At the HSE06 level, Sr₃GaN₃ in P6₃/m shows a calculated lowest direct bandgap of 1.53 eV and a calculated band gap with SOC of 1.42 eV.
At the HSE06 level, NaSnSbTe3 in P3m1 shows a calculated lowest direct bandgap of 0.75 eV and a calculated band gap with SOC of 0.47 eV.
At the r2SCAN level, a half-Heusler VCoSb(100) slab shows a work function Φ of 3.97 eV.
According to r2SCAN+rVV10, Y₅P₄S in I4/mmm has a magnetic moment per atom of 0.00 μB per atom.
At the r2SCAN level, a Mg₂RhCu₃(213̄1) slab in R3̄m shows a surface formation energy of 1.53 J m-2.
At the PET-MAD level, Ca₂Rh₃Sb in R3̄m (temperature: 1600) shows a spread in axial thermal expansivity (largest minus smallest) from 300 to 1600 K, by molecular dynamics with a foundation-model potential of 5.5 ppm/°C.
According to r2SCAN, a Cs₃BP₂(110) slab in C2/c has a surface formation energy of 0.20 J m-2.
At the r2SCAN level, K₃BrCl₂ in P3̄m1 shows an E_f of -2.15 eV atom⁻¹.
According to r2SCAN, a magnesium interstitial in Mg₂Pt₆B in P4/mmm has a difference in total cell magnetic moment (with minus without one interstitial Mg atom) of 0.00 μ_B.
At the HSEsol level, Ca₈Y₇Bi₈TiSe₃₂ in C2/m (remark: the magnetic order is undecided) shows a max. atomic moment of 0.86 μ_B and a magnetic polarization J of 0.01 T.
According to r2SCAN, a BaPt₂Zn₉(101) slab in I4₁/amd has a surface formation energy of 1.03 J m-2.
According to r2SCAN, a Zr₂Cu₂Al(010) slab in Cmmm has a work function Φ of 4.49 eV.